Calculated properties

## BeAl$_{2}$SiN$_{4}$ in I-42m, no. 121
r2SCAN+rVV10 with independent particles and HSE06's gap, at 589 nm results
birefringence at 589 nm, if that lies below the direct gap: 0.003
refractive index at 589 nm, if that lies below the direct gap: 2.05

## orthorhombic CaGe$_{2}$O$_{5}$
r2SCAN with independent particles and HSE06's gap, at 589 nm results
birefringence at 589 nm, if that lies below the direct gap: 0.068
refractive index at 589 nm, if that lies below the direct gap: 1.87

## orthorhombic CaTiO3 in Pnma
r2SCAN with independent particles and HSE06's gap, at 589 nm results
birefringence at 589 nm, if that lies below the direct gap: 0.005
refractive index at 589 nm, if that lies below the direct gap: 2.31

## chalcopyrite copper aluminum disulfide
r2SCAN+rVV10 with independent particles and HSE06's gap, at 589 nm results
birefringence at 589 nm, if that lies below the direct gap: 0.018
refractive index at 589 nm, if that lies below the direct gap: 2.48

## xenotime-type scandium phosphate
r2SCAN with independent particles and HSE06's gap, at 589 nm results
birefringence at 589 nm, if that lies below the direct gap: 0.101
refractive index at 589 nm, if that lies below the direct gap: 1.83

## Ga$_{8}$GeO$_{14}$ in Pmc2$_{1}$, no. 26
r2SCAN with independent particles and HSE06's gap, at 589 nm results
birefringence at 589 nm, if that lies below the direct gap: 0.022
refractive index at 589 nm, if that lies below the direct gap: 1.78

## scheelite-type calcium molybdate
r2SCAN with independent particles and HSE06's gap, at 589 nm results
birefringence at 589 nm, if that lies below the direct gap: 0.063
refractive index at 589 nm, if that lies below the direct gap: 2.07

## Mg<sub>2</sub>MnO<sub>6</sub>W in R3
r2SCAN+U with independent particles and r2SCAN+U's gap, at 589 nm results
birefringence at 589 nm, if that lies below the direct gap: 0.022
refractive index at 589 nm, if that lies below the direct gap: 2.43